Computed values

At the r2SCAN level, LaY(BO3)2 (Pmc21) shows a ΔH_f of -3.35 eV/atom.
At the r2SCAN level, YB3O6 (P63/mmc) shows a ΔH_f of -2.88 eV/atom.
At the r2SCAN level, NiIr2Zn2GeSb (P4/nmm) shows a ΔH_f of -0.13 eV/atom.
According to r2SCAN, Co4NbTe4 (I4/m) has a ΔH_f of -0.16 eV/atom.